First-principles data

## Au4BiSb3Sr4 (P-43m)
DFT (LDA) results
density of states within about 0.4 eV of the Fermi energy: 0.093 states/eV per atom

## TiIr2Sn (I4/mmm)
MS0 results
density of states within about 0.4 eV of the Fermi energy: 0.271 states/eV per atom

## TaTiNb4Si4 (P4/m)
DFT (LDA) results
density of states within about 0.4 eV of the Fermi energy: 0.526 states/eV per atom

## S8Sn2WZr (C2/m)
DFT-PBEsol results
density of states within about 0.4 eV of the Fermi energy: 0.380 states/eV per atom
isotropic shear modulus μ (Hill approximation): 22.37 GPa
VRH-averaged elastic modulus E: 54.90 GPa
Poisson's ratio from the Hill-averaged bulk and shear moduli: 0.227
polycrystalline longitudinal sound velocity: 3.678 km s⁻¹
transverse sound velocity vt of the polycrystalline aggregate: 2.186 km s⁻¹